With LAK on r2SCAN geometries, we obtain for an O atom (bonded to 1 In, 2 Ga and 1 Zn; to 1 In and 2 Ga without the defect; 3.62 Å from the defect) at interstitial H (charge +1; as a hydroxyl; nearest metals Zn at 2.6 Å, Ga at 2.7 Å, In at 2.7 Å, Zn at 2.7 Å and Zn at 2.8 Å) in melt-quenched amorphous InGaZnO$_4$ (quench rate 270 K/ps) (remark: such values missed their lab check; a learned potential made the glass) a ¹⁷O QCC (C_Q) of -3.35 MHz. Calculations on an O atom (bonded to 1 In, 1 Ga and 2 Zn at 1.86 to 2.26 Å) in amorphous In-Ga-Zn oxide (In:Ga:Zn = 1:1:2) (defect-free, quenched sample 2) with HSE06 on r2SCAN geometries (remark: such values missed their lab check; a learned potential made the glass) yield a ¹⁷O QCC (C_Q) of -3.58 MHz. With r2SCAN, we obtain for an O atom (bonded to 3 In and 1 Zn; 3.36 Å from the defect) at interstitial H (charge -1; as H on metal; nearest metals In at 1.9 Å, In at 2.1 Å, In at 2.9 Å, In at 3.2 Å and In at 3.7 Å) in amorphous indium gallium zinc oxide with an atomic ratio of In:Ga:Zn = 3:1:1 (remark: such values missed their lab check; a learned potential made the glass; usually not the lowest form at this charge; includes a lasting rearrangement of the glass) a ¹⁷O QCC (C_Q) of -2.50 MHz and an electric field gradient asymmetry parameter of 0.49. Calculations on an O atom (bonded to 1 Ga and 3 Zn; to 1 Ga and 2 Zn without the defect; 2.95 Å from the defect) at interstitial H (charge -1; as H on metal; nearest metals Zn at 1.5 Å, Ga at 2.1 Å, In at 3.3 Å, Zn at 3.4 Å and Ga at 3.5 Å) in amorphous indium gallium zinc oxide with an atomic ratio of In:Ga:Zn = 1:2:1 with LAK on r2SCAN geometries (remark: such values missed their lab check; a learned potential made the glass; usually not the lowest form at this charge; includes a lasting rearrangement of the glass) yield a ¹⁷O QCC (C_Q) of 3.97 MHz. Calculations on an O atom (neighbours Ga at 1.89 Å (which has 5 O), Zn at 1.97 Å (4 O), In at 2.02 Å (4 O); 3.06 Å from the defect) at an O vacancy holding two H (charge 0; as two H on metals; the missing O was bonded to 2 In, 1 Ga and 1 Zn; nearest metals In at 1.6 Å, Ga at 1.8 Å, Zn at 2.7 Å, In at 3.3 Å and Ga at 3.8 Å) in amorphous indium gallium zinc oxide with an atomic ratio of In:Ga:Zn = 1:3:2 with LAK on r2SCAN geometries (remark: such values missed their lab check; a learned potential made the glass; the structure isn't a minimum in HSE06; includes a lasting rearrangement of the glass) yield a ¹⁷O QCC (C_Q) of 4.42 MHz and an electric field gradient asymmetry parameter of 0.27. Calculations on an O atom (bonded to 4 In and 1 Zn; 2.93 Å from the defect) at interstitial H (charge -1; as a hydroxyl; nearest metals Zn at 2.1 Å, In at 2.5 Å, In at 2.5 Å, In at 2.6 Å and In at 3.2 Å) in amorphous In-Zn-O with In:Zn = 5:1 with r2SCAN (remark: such values missed their lab check; a learned potential made the glass; it may ionize in a larger cell; metals trap two of the electrons, and in HSE06 such forms are almost never as stable as charge +1) yield a ¹⁷O QCC (C_Q) of -0.93 MHz and an electric field gradient asymmetry parameter of 0.77. With HSE06 on r2SCAN geometries, we obtain for an O atom (bonded to 3 In and 1 Zn at 2.06 to 2.17 Å) in amorphous In-Zn oxide (In:Zn = 1:1) (defect-free, quenched sample 1) (remark: such values missed their lab check; a learned potential made the glass) a ¹⁷O QCC (C_Q) of -2.93 MHz. Calculations on an O atom (bonded to 3 In and 1 Ga; to 2 In and 1 Ga without the defect; 3.30 Å from the defect) at interstitial H (charge -1; as H on metal; nearest metals In at 1.8 Å, In at 2.0 Å, Ga at 2.8 Å, In at 3.1 Å and Zn at 3.2 Å) in amorphous In-Ga-Zn oxide (In:Ga:Zn = 2:2:1) with r2SCAN (remark: such values missed their lab check; a learned potential made the glass; usually not the lowest form at this charge) yield a ¹⁷O QCC (C_Q) of -4.00 MHz and an electric field gradient asymmetry parameter of 0.86. With LAK on r2SCAN geometries, we obtain for an O atom (bonded to 2 Ga and 1 Zn; 3.62 Å from the defect) at an O vacancy holding one H (charge -1; as H on metal; the missing O was bonded to 2 Ga and 2 Zn; nearest metals Zn at 1.9 Å, Ga at 2.1 Å, Ga at 2.1 Å, Zn at 2.2 Å and Zn at 3.2 Å) in amorphous Ga-Zn-O with Ga:Zn = 1:1 (remark: such values missed their lab check; a learned potential made the glass; metals trap two of the electrons, and in HSE06 such forms are almost never as stable as charge +1) a ¹⁷O QCC (C_Q) of -4.67 MHz. With HSE06 on r2SCAN geometries, we obtain for an O atom (bonded to 1 In and 2 Ga; 2.64 Å from the defect) at interstitial H (charge -1; as a hydroxyl; nearest metals Zn at 2.5 Å, Ga at 2.5 Å, Ga at 2.6 Å, Ga at 2.8 Å and Ga at 3.2 Å) in amorphous indium gallium zinc oxide with an atomic ratio of In:Ga:Zn = 2:3:1 (remark: such values missed their lab check; a learned potential made the glass; metals trap two of the electrons, and in HSE06 such forms are almost never as stable as charge +1) a ¹⁷O QCC (C_Q) of 6.21 MHz. Calculations on an O atom (bonded to 4 Zn; 3.66 Å from the defect) at interstitial H (charge +1; as a hydroxyl; nearest metals Zn at 2.5 Å, Zn at 2.7 Å, Zn at 2.8 Å, Ga at 2.8 Å and Ga at 3.1 Å) in amorphous Ga-Zn oxide (Ga:Zn = 1:2) with HSE06 on r2SCAN geometries (remark: such values missed their lab check; a learned potential made the glass; includes a lasting rearrangement of the glass) yield a ¹⁷O QCC (C_Q) of 1.99 MHz. With r2SCAN, we obtain for an O atom (bonded to 1 Ga and 2 Zn; to 1 Ga and 3 Zn without the defect; 3.63 Å from the defect) at interstitial H (charge +1; as a hydroxyl; nearest metals Zn at 2.3 Å, Zn at 2.4 Å, Zn at 2.5 Å, Zn at 2.7 Å and Zn at 2.7 Å) in amorphous Ga-Zn-O with Ga:Zn = 1:5 (remark: such values missed their lab check; a learned potential made the glass; includes a lasting rearrangement of the glass) a ¹⁷O QCC (C_Q) of 4.10 MHz and an electric field gradient asymmetry parameter of 0.19.